First-principles data

ThOs2 (Fd-3m, #227) by MS0 → density of states within about 0.4 eV of the Fermi level 0.941 states/eV per atom
BaPt2Zn4 (P42/mnm), Ir substituting for Pt, 1 in 8 by DFT (PBEsol) → density of states within about 0.4 eV of the Fermi level 0.307 states/eV per atom
Ba6IrPt2 (R-3, #148), calcium atom occupying a barium lattice site (Ca_Ba), substituted fraction x = 1/24 by DFT (r2SCAN) → density of states within about 0.4 eV of the Fermi level 0.623 states/eV per atom
CaLa9Y2 (P4/mmm, #123), neutral calcium antisite on the lanthanum site (Ca_La) (site 1 of 4), 24-site supercell by TM → density of states within about 0.4 eV of the Fermi level 1.533 states/eV per atom
WRu3Si2 (P4/mmm, #123) by hybrid DFT (HSE06) → density of states within about 0.4 eV of the Fermi level 0.300 states/eV per atom
Hf2CN (R3m, #160), neutral hafnium vacancy defect (Vac_Hf) (next to 3 C and 1 N), 28-site supercell by r2SCAN+D3(BJ)-ATM → density of states within about 0.4 eV of the Fermi level 0.220 states/eV per atom
L10 MnAl, niobium atom occupying an aluminum lattice site (Nb_Al), doped with 25% niobium by WC → density of states within about 0.4 eV of the Fermi level 0.794 states/eV per atom, spin polarisation near the Fermi level -70.39 %, net spin moment of the cell 5.996 μB, largest spin moment on one atom 1.567 μB
LaPtAs (P6_3/mmc, #194), neutral lanthanum vacancy defect (Vac_La), 24-site supercell by OFR2 → density of states within about 0.4 eV of the Fermi level 0.432 states/eV per atom
Mn2Co21B6 (Fm-3m, #225), copper atom occupying a cobalt lattice site (Cu_Co) (3-fold site), substituted fraction x = 1/21 by r2SCAN+rVV10 → density of states within about 0.4 eV of the Fermi level 0.851 states/eV per atom, spin polarisation near the Fermi level -52.99 %, net spin moment of the cell 36.13 μB, largest spin moment on one atom 3.646 μB
Sr2GaAl7 (P-4m2, #115), lithium atom occupying a gallium lattice site (Li_Ga), substituted fraction x = 1/4 by BEEF-vdW → density of states within about 0.4 eV of the Fermi level 0.267 states/eV per atom
Ge4C (P-1, #2) by DFT (r2SCAN) → density of states within about 0.4 eV of the Fermi level 0.055 states/eV per atom
TiSTe (P2/m, #10) by HSE06+D3(BJ) → density of states within about 0.4 eV of the Fermi level 0.198 states/eV per atom
Nb2CSe2, two-dimensional crystal by DFT-LDA → density of states within about 0.4 eV of the Fermi level 0.247 states/eV per atom
YCuBC (P4/nmm, #129), nickel atom occupying a copper lattice site (Ni_Cu), substituted fraction x = 1/8 by optB88-vdW → density of states within about 0.4 eV of the Fermi level 0.299 states/eV per atom
Ti4NbCN4 (I4/mmm, #139) by r2SCAN+SOC → density of states within about 0.4 eV of the Fermi level 0.409 states/eV per atom
Au2InBi (P-6m2) by DFT (r2SCAN) → density of states within about 0.4 eV of the Fermi level 0.362 states/eV per atom